Crystal, System, Functional, Remark, Quadrupole coupling C_Q of ¹⁷O [MHz], Field-gradient asymmetry η
a-InGaZnO₄ model prepared by cooling at 3 K/ps, "O atom (bonded to 1 In, 1 Ga and 2 Zn; 2.96 Å from the defect) at an O vacancy holding one H (charge +1; as H on metal; the missing O was bonded to 2 In, 1 Ga and 1 Zn; nearest metals Ga at 1.6 Å, Zn at 2.0 Å, In at 2.2 Å, In at 2.6 Å and Zn at 3.3 Å)", r2SCAN meta-GGA, such values missed their lab check; a learned potential made the glass, 2.03, 0.24